Compound & Space group & Method & Compression modulus [GPa] \\
\hline
Ba$_2$Mg$_2$Sb$_2$O & P6$_3$/mmc & PET-OMat-S (machine-learned potential) & 39 \\